Simulation summary

[DD-r2SCAN] monoclinic hafnium dioxide (space group P2_1/c, no. 14), N dopant on an O site complexed with a Sn dopant on a Hf site, in its lowest form at each charge (remark: its two charges lie on unlike sites or axes; not checked against measurements): charge-state transition level (+1/+2) referenced to the VBM = 2.21 eV, pressure coefficient of the (+2/+1) charge transition level with respect to the valence band edge = 3 meV/GPa, d[EC − ε(+2/+1)]/dP = 5 meV/GPa